Simulation summary

Task: estimate the r2SCAN result for Pd at the Rh(111)/α-Al2O3(0001) coincidence interface with Al-terminated α-Al2O3 (area per solute 0.75 nm², supercell with 3:1 surface cells, rotation angle 30°, in-plane strains in Al2O3 of -2.2% and -2.2%) (remark: not checked against measurements; an idealized interface, with no sites tried inside the Al2O3; the cell's two interfaces act on each other across the thin layer; the host has moments that may be an artifact).
Answer: surface segregation energy E_seg^surf relative to substitution in bulk Rh, solute on the Rh fracture surface (negative if bound) -0.46 eV